DFT results

## melt-quenched amorphous InGaZnO4 (quench rate 3 K/ps), Zn atom (neighbours O at 1.90, 1.98 and 2.04 Å; H at 1.74 Å; nearest metal Ga at 2.85 Å; 1.74 Å from the defect) at an O vacancy holding one H (charge +1; as H on metal; the missing O was bonded to 2 In and 1 Zn; nearest metals Zn at 1.8 Å, In at 2.1 Å, In at 2.1 Å, Ga at 3.3 Å and Zn at 3.5 Å)
HSE06 on r²SCAN geometries results
remark: such values missed their lab check; a learned potential made the glass
electric quadrupole interaction constant C_Q(⁶⁷Zn): 24.8 MHz
electric-field-gradient (EFG) asymmetry η: 0.65